DFT results

Compound; Symmetry; System; Functional; Remark; Result
cubic BAs; F-43m; H on As's site, charge -1, 1 unpaired electron, H relaxed off the site, no free-carrier scattering; HSE06 (partly with r2SCAN force constants) + T-matrix and Boltzmann transport; "the same calculation in r2SCAN missed its lab check on dopants that give free carriers; leaves out scattering by the defect's spin or reorientation"; "lattice thermal conductivity at 300 K (1e17 defects/cm³) 1570 W/(m K); lattice thermal conductivity at 300 K (1e18 defects/cm³) 1190 W/(m K); lattice thermal conductivity at 300 K (1e19 defects/cm³) 417 W/(m K); lattice thermal conductivity at 300 K (1e20 defects/cm³) 108 W/(m K)"
clean RuAl(110) surface after uptake of 12.0 H atoms/nm²; -; removal of one surface atom as RuH(g), 1.00 nm² cell; r2SCAN+rVV10; "not checked against measurements; an upper bound; r2SCAN+rVV10's magnetism here may be an artefact"; removal energy (at the easiest site found, with any ligands taken from the surface) 7.23 eV
Mo(cyclo-CCHCHCHCH)(CH2CHCH2)(CO)2(ads) on Mo(111); -; -; optB88-vdW//rev-vdW-DF2; "the same calculation in rev-vdW-DF2 missed its lab check; some starts fell apart, so it may be short-lived"; formation energy (against Mo(s), CH4(g), H2O(g) and H2(g)) 8.03 eV
hydroxylated α-Al2O3(0001) surface with 15.3 bridging OH groups per nm²; -; "Cl atom (bonded to Al; accepting 2 H bonds from O) of intact adsorbed AlMe2Cl, coverage 0.73 per nm²"; PBEsol ΔSCF on r2SCAN+rVV10 geometries; not checked against measurements; core-level Cl 2p3/2 binding-energy shift (relative to Cl bonded to Al in gaseous AlMe2Cl) -2.57 eV
the gas-phase dissociation SnMe2(NH2)⁺ → SnMe(NH2)⁺ + CH3; -; -; ωB97M-V//ωB97X-D3(BJ); not checked against measurements; dissociation energy at 0 K 3.06 eV
free-standing (010) slab of polar orthorhombic (Pca21) Hf0.5Zr0.5O2 with 6 cation layers; -; polar axis c, Hf and Zr in alternate planes, in-plane lattice relaxed, with areas as cut, bare; r2SCAN+rVV10; not checked against measurements; "polar displacement in the film's middle as a share of the bulk's (along the bulk's direction) 107 %; polar displacement of the cations relative to the anions in the film's middle (in-plane magnitude) 0.308 Å; polar displacement of the cations relative to the anions in the film's middle (out-of-plane magnitude) 0.000 Å"
(0001)-oriented alpha-quartz SiO2 substrate with 9.7 geminal surface hydroxyls per nm²; -; ordered monolayer of the aminosilane C15H35NSi (O-H* + R-SiMe2(NMe2) → O-SiMe2R* + HNMe2, R = undecyl), 3.25 molecules per nm², 2 per cell; optB88-vdW on rev-vdW-DF2 geometries; not checked against measurements; reaction energy per molecule (from the uncoated surface and the gas, negative if favourable) -1.32 eV
bare monoclinic HfO2(001); -; "C atom (in C5H7O2; bonded to 3 H and C; one of 2 alike) of reacted acetylacetone (enol) (split into C5H7O2 (on Hf) and H (on O)), coverage 0.95 per nm²"; r2SCAN ΔSCF on r2SCAN+rVV10 geometries; "not checked against measurements; the surface is metastable, as it has a lower form; other products may be lower"; "core-level C 1s binding-energy shift (relative to C bonded to 3 H and C in gaseous Hacac, 1.50 Å from its heavy neighbour) 0.08 eV; initial-state part of the C 1s shift (relative to C bonded to 3 H and C in gaseous Hacac, 1.50 Å from its heavy neighbour) 1.21 eV; final-state (screening) part of the C 1s shift (relative to C bonded to 3 H and C in gaseous Hacac, 1.50 Å from its heavy neighbour) -1.13 eV"
gas-phase dissociative ionization e⁻ + MoO2Cl(NEtMe) → MoO2Cl⁺ + NEtMe + 2 e⁻; -; -; ωB97M-V//ωB97X-D3(BJ); not checked against measurements; thermochemical threshold energy at 0 K 12.97 eV
bcc Nb; -; Pt_Nb defect; r2SCAN; the same calculation in PBEsol missed its lab check; "relaxation volume -4.7 Å³; slope of the formation energy with tensile biaxial strain in the (110) plane 24 meV/%; slope of the formation energy with tensile strain under uniaxial stress along [100] 15 meV/%"
zircon (ZrSiO4); -; N_O defect, charge 0, spin 1/2, about Cs symmetry, nucleus: Zr with 7 O at 2.12 to 2.30 Å and 1 N at 2.19 Å, 2.19 Å from the atom with the most spin; PBEsol on HSE06 geometries; "the isotropic part is numerically unsure by about 3 MHz; the isotropic part lacks core polarization"; isotropic ⁹¹Zr hyperfine coupling a 11.9 MHz
interstitial H atom in the subsurface layers of the Al/Sc-terminated Al3Sc(111) slab; -; the most weakly bound atom of an adsorbed layer of 10.3 H atoms/nm² (9 per cell), with the others left on the surface, most stable site up to 2.15 Å deep; r2SCAN+rVV10 on rescaled rev-vdW-DF2 geometries; the same calculation in rev-vdW-DF2 missed its lab check on pure metals; energy relative to H on the surface 0.22 eV